Formula  Space group  Theory  Result  expt.
LiAlSeCl2  Cc  r²SCAN+rVV10  mass density 2.54 g/cm3; cohesive energy E_c 3.79 eV/atom  -
intermetallic ReFeAl4  Cmmm  DFT (r2SCAN)  mass density 7.06 g/cm3; cohesive energy E_c 4.68 eV/atom; Fermi-level density of states 0.282 per eV per atom  -
Li3N  R3m  DFT (r2SCAN)  mass density 1.71 g/cm3; energy above the lowest-energy combination of other phases 38 meV atom⁻¹; cohesive energy E_c 2.79 eV/atom  Li3N (P6/mmm): density = 1.28 g/cm³
UIrGe (uranium iridium germanide)  Pnma  DFT (r2SCAN)  mass density 14.63 g/cm3; energy above the lowest-energy combination of other phases -104 meV atom⁻¹; cohesive energy E_c 6.25 eV/atom; Fermi-level density of states 0.49 per eV per atom  -
FeB3 (iron boride)  C2/m  DFT (r2SCAN)  mass density 4.94 g/cm3; energy above the lowest-energy combination of other phases 41 meV atom⁻¹; cohesive energy E_c 5.90 eV/atom; Fermi-level density of states 0.27 per eV per atom  -
ZnPtO3 (zinc platinum oxide)  R-3  DFT (r2SCAN)  mass density 9.44 g/cm3; energy above the lowest-energy combination of other phases 39 meV atom⁻¹; cohesive energy E_c 4.15 eV/atom  -
CsSbBr6  R-3  DFT (r2SCAN)  mass density 4.22 g/cm3; energy above the lowest-energy combination of other phases 19 meV atom⁻¹; cohesive energy E_c 2.32 eV/atom  -
Hf3Ti2Pt3C (hafnium titanium platinum carbide)  P4/mmm  DFT (r2SCAN)  mass density 13.86 g/cm3; energy above the lowest-energy combination of other phases 158 meV atom⁻¹; cohesive energy E_c 6.82 eV/atom; Fermi-level density of states 0.64 per eV per atom  -